First-principles data

OH adsorbed on Al/Ir-terminated IrAl(110) by rev-vdW-DF2 → shortest interfacial O–Al bond, adsorbate O to surface Al 2.00 Å, shortest interfacial O–Ir bond, adsorbate O to surface Ir 2.32 Å, length of the O–H bond in the adsorbed state 0.98 Å